Q: What does HSE06 give for hexagonal ReRh3 (space group P63/mmc, no. 194)?
A: The DOS within ~0.2 eV of EF is 0.809 states/eV per atom.

Task: estimate the r2SCAN result for hexagonal YAlCO (space group P63mc, no. 186).
Answer: mass density 4.464 g/cc, ⟨dNN⟩ 1.998 angstrom, a 3.439 angstrom, cell parameter along the c axis 10.45 angstrom and ⟨d⟩ from the Y site to its 6 NNs 2.405 angstrom